DFT results

| crystal | symmetry | system | functional | calculated band gap E_g [eV] |
|---|---|---|---|---|
| AuTlBr4 | C2/m | -0.75% biaxial strain in the (010) plane | HSE06 | 1.42 |